Task: estimate the PBEsol on HSE06 geometries result for a vacancy–Ge defect pair (V_Al–Ge_Al) in wurtzite aluminum nitride (charge 0, spin 1, about C1 symmetry, nucleus: Al with 4 N at 1.87 to 1.89 Å, 1.87 Å from the atom with the most spin, the lower in isotropic coupling's size of 2 such) (remark: the isotropic part lacks core polarization).
Answer: ²⁷Al isotropic hyperfine coupling constant -11.0 MHz and ²⁷Al anisotropic hyperfine constant b (A∥ = a + 2b) 0.51 MHz